DFT (PBEsol) predicts that the (11-20) surface of AgCu (R-3m, rhombohedral) (9.6-Å-thick slab) has a WF of 4.29 eV.
DFT (PBEsol) predicts that Fe4Co (I4/m, tetragonal) has an average volume per atom of 11.0 Å³/atom.
BLYP gives the (101) surface of Zr2Fe (I4/mcm) (8.3 Å film) (remark: doubtful: it includes the strain energy of another functional's geometry) a surface formation energy of 1.49 J m⁻².
Experiment gives bulk In0.5Ga0.5Sb (alloy, F-43m) a band gap of 0.43 eV. RPBE predicts that the (11-20) surface of ordered In0.5Ga0.5Sb (P3m1, trigonal) (6.7-Å-thick slab) has a theoretical minimum direct energy gap of 0.980 eV.
PBEsol+D3(BJ) predicts that the (110) surface of beta-brass (CuZn) (Pm-3m) (10.5 Å film) has a WF of 4.73 eV.
WC gives LiCuBi2O6 (R32, rhombohedral) a theoretical E_gap of 0.00 eV.
DFT (PBE) gives Sc_i (q = 0) in ordered In0.25Ga0.25Sc0.5N (P3m1, trigonal) (32-atom cell, chemical potentials of the pure elements) an E_form of 2.53 eV.
DFT (PBE) gives the (11-20) surface of ordered Hg0.5Zn0.5Se0.5Te0.5 (P3m1, trigonal) (8.6-Å-thick slab) an ionisation energy of 5.38 eV.